Within rev-vdW-DF2, Mg2Hf4CN [P-3m1] is found to have a DOS near EF (about ±0.2 eV) of 0.509 states/eV per atom. Within HSE06 hybrid DFT, Ca2VO3 [No. 71] (+1.6% [010] uniaxial strain) is found to have a maximum distance from O to its first-shell neighbors of 2.394 Å and an average transverse strain of -0.278 %.